r²SCAN+rVV10, against HSE06's band edges run on Bi2Sr4O (I4mm, tetragonal), Cd interstitial finished: donor depth below Ec = 0.46 eV, deepest defect transition level, from the nearer of the VBM and CBM = 0.50 eV
a hydrogen-like model (on r²SCAN's band mass) run on Lu2Ba3O6 (I4/mmm, tetragonal), Na interstitial (remark: a hydrogen-like estimate) finished: donor depth below Ec = 0.03 eV, deepest defect transition level, from the nearer of the VBM and CBM = 0.03 eV